[GGA-PBEsol] perovskite SrZrO₃ with 1 Bi and 1 K for Sr per 8 formula units, lowest arrangement found, stress-free, space group P1, pseudocubic axes a ≤ b ≤ c (remark: not checked against measurements; functionals give different space groups; includes local shifts around the defects): mean polar displacement of Zr along a = 0.019 Å, mean polar displacement of Zr along b = 0.018 Å, mean polar displacement of Zr along c = 0.022 Å
[r2SCAN+rVV10] perovskite BaZrO₃ with 1 Zr replaced by Y and 1 O by F in a supercell of 8 formula units, lowest arrangement found, stress-free, space group Cm, pseudocubic axes a ≤ b ≤ c (remark: not checked against measurements; includes local shifts around the defects): mean polar displacement of Zr along a = 0.013 Å, mean polar displacement of Zr along b = 0.001 Å, mean polar displacement of Zr along c = 0.001 Å
[GGA-PBEsol] perovskite BaZrO₃ with 2 substitutional N_O and 1 V_O in 8 formula units, lowest arrangement found, stress-free, space group Pm, pseudocubic axes a ≤ b ≤ c (remark: not checked against measurements; functionals disagree on whether it's polar; its symmetry isn't settled; includes local shifts around the defects): mean polar displacement of Zr along a = 0.000 Å, mean polar displacement of Zr along b = 0.013 Å, mean polar displacement of Zr along c = 0.009 Å